Simulation summary

fluorinated bixbyite Y2O3(111), with 3.1 bridging F per nm², surface Y atom (bonded to 5 O, and to Cl of the adsorbate; 1.5 Å below the adsorbate-free surface's top heavy atom) beside reacted SiMe3Cl (split into C3H9Si (on O) and Cl (on Y)), coverage 0.52 per nm² | r2SCAN ΔSCF on r2SCAN+rVV10 geometries (remark: its lab check passed, but had no case like this; its calibration, in a metal, may not carry over; other products may be lower; less sure for a transition metal in a compound) | E_B(Y 3d5/2) (adsorbate-free surface E_vac = 0, calibrated to one experimental line) 161.11 eV